Calculated properties

HSE06 hybrid DFT predicts that a Si atom (bonded to 3 O at 1.62 to 1.64 Å and 1 Si at 2.38 Å; 1.4 Å from the defect's centre; 3.7 Å into the amorphous SiO2 from the interface) at an O vacancy (charge 0; 5.1 Å into the amorphous SiO2 from the interface) in a stack of SiO2/Si(111) interface (remark: one small model of the interface) has a ground-state Si partial charge from intrinsic atomic orbitals of 1.41 e.